[PBEsol] Li5Au8Sn3 in Pm-3m: energy of formation = -0.4 eV per atom
[r²SCAN] zinc-blende RuC: energy of formation = 0.4 eV per atom
[rev-vdW-DF2] tetragonal BaCdTlH in P4/nmm, #129: energy of formation = -0.4 eV per atom
[r²SCAN] monoclinic LaBi3O4S2 in P21, #4: energy of formation = -1.6 eV per atom
[r²SCAN] Cs2TiS3 in Cmcm: energy of formation = -1.6 eV per atom
[r2SCAN+rVV10] tetragonal CsSnIBr2 in P4/mbm, #127: energy of formation = -1.3 eV per atom
[r²SCAN] tetragonal CoNiBe3 in I4mm, #107: energy of formation = -0.3 eV per atom
[r²SCAN] orthorhombic CuIn3Ir2S8 in Imm2, #44: energy of formation = -0.6 eV per atom
[r²SCAN] tetragonal Li3Zn4TaSe8 in P-4, #81: energy of formation = -1.0 eV per atom
[r²SCAN] cubic Rh3SnH in Pm-3m, #221: energy of formation = -0.3 eV per atom
[r²SCAN] rhombohedral YScO3 in R3c, #161: energy of formation = -3.8 eV per atom
[r²SCAN] TlF-I: energy of formation = -1.9 eV per atom [experimental value: TlF (Pbcm): formation enthalpy -324.7 kJ/mol (298 K)]
[r²SCAN] trigonal CuInSe2 in P3m1, #156, no spin: energy of formation = -0.4 eV per atom [experimental value: CuInSe2 (I-42d): formation enthalpy -200 kJ/mol]
[r2SCAN+rVV10] cubic MgCuSb in F-43m, #216: energy of formation = -0.1 eV per atom
[r2SCAN+rVV10] Rb2Cu2ZrSe4 in C222: energy of formation = -1.1 eV per atom
[r2SCAN+rVV10] K2ZnSb4 in I-42d: energy of formation = -0.3 eV per atom
[r²SCAN] Sc3FeC4 in Immm: energy of formation = -0.5 eV per atom
[HSE06] alpha-Si3N4 in P31c, #159: energy of formation = -1.2 eV per atom [experimental value: formation enthalpy -850.9 kJ/mol (α)]
[r2SCAN+rVV10] cubic Sn2ClF3 in P213, #198: energy of formation = -2.2 eV per atom
[r2SCAN+U] rhombohedral Cu2NiGaO6 in R3, #146: energy of formation = -1.1 eV per atom
[r2SCAN+rVV10] Ba15SrTi16O48 in R3m: energy of formation = -3.4 eV per atom
[r²SCAN] MgTi4InC2 in P-6m2: energy of formation = -0.7 eV per atom
[r2SCAN+rVV10] SrCaAg2P2 in P-3m1: energy of formation = -0.9 eV per atom
[r2SCAN+rVV10] monoclinic RbTl2BSe3 in P21/c, #14: energy of formation = -0.6 eV per atom